* amorphous InGaZnO4 of low density (5.24 g/cm³), O atom (bonded to 1 In, 1 Ga and 1 Zn; 3.63 Å from the defect) at interstitial H (charge -1; as a hydroxyl; nearest metals Ga at 2.5 Å, Zn at 2.5 Å, In at 2.7 Å, Zn at 3.0 Å and In at 3.1 Å): LAK on r2SCAN geometries (remark: such values missed their lab check; a learned potential made the glass; it may ionize in a larger cell; metals trap two of the electrons, and in HSE06 such forms are almost never as stable as charge +1; includes a lasting rearrangement of the glass) ¹⁷O QCC (C_Q) 4.30 MHz